{"formula": "TmB2C", "sg": "R-3m, rhombohedral", "xc": "r2SCAN meta-GGA", "volume [Å³ per atom]": 11}
{"formula": "Sr6ZrO8", "sg": "Fm-3m, cubic", "xc": "r2SCAN meta-GGA", "net magnetic moment [μB per atom]": 0.0}
{"formula": "HfZrNbTe2", "sg": "I4mm", "xc": "r²SCAN+rVV10", "net magnetic moment [μB per atom]": 0.0}
{"formula": "rhombohedral perovskite LaAlO3", "case": "temperature: 600", "xc": "Boltzmann equation in PET-MAD, on a structure that the potential relaxed and DFT didn't", "share of the lattice thermal conductivity that is tunnelling between modes at 600 K by the Boltzmann equation in a learned potential [%]": 16.00, "share of the heat-carrying phonons' scattering that is by four-phonon collisions at 600 K by the Boltzmann equation in a learned potential [%]": 13.0, "free path beyond which half of the heat is carried at 600 K by the Boltzmann equation in a learned potential [nm]": 2.1, "lattice thermal conductivity along a at 600 K by the Boltzmann equation in a learned potential [W/(m K)]": 6.18, "lattice thermal conductivity along b at 600 K by the Boltzmann equation in a learned potential [W/(m K)]": 6.18, "lattice thermal conductivity along c at 600 K by the Boltzmann equation in a learned potential [W/(m K)]": 6.90}